Simulation summary

According to DFT-PBEsol, the Nb(Ge) defect in Ge (charge +1, Nb relaxed off the site, like an interstitial beside a vacancy) (remark: rough, as its electronic state depends on the k-points) has a shortest Nb–Ge distance among the neighbors of Nb and of its initial site of 2.54 angstrom, an interatomic distance from Nb to each of its 2nd to 3rd nearest Ge among the neighbours of Nb and of its original site of 2.62 angstrom, a d(Nb–Ge) for the 4th–6th nearest Ge atoms among those neighbouring Nb or its original site of 2.64 angstrom, a d(Nb–Ge) for the 7th–8th nearest Ge atoms among those neighbouring Nb or its original site of 2.97 angstrom, a distance r(Nb–Ge) to the 9th nearest Ge (counting atoms neighbouring Nb or its site before relaxation) of 2.99 angstrom and a distance r(Nb–Ge) to the 10th nearest Ge (counting atoms neighbouring Nb or its site before relaxation) of 4.45 angstrom.